Computed values

When Br-substituted β-Si3N4(10-10) (1.5 N nm⁻² removed from the bare surface, 3 Br added per N removed) (periodic surface cell, 1.32 nm² in area) is calculated with r2SCAN+rVV10 (remark: a rebuilt layer, which a real surface needn't reach; from a provisional projection), the arithmetic mean of the Br-Si ICOHP over added Br atoms bonded to 1 Si is -7.27 eV and the mean ICOBI per Br–Si bond, added Br with 1 Si neighbors is 0.95.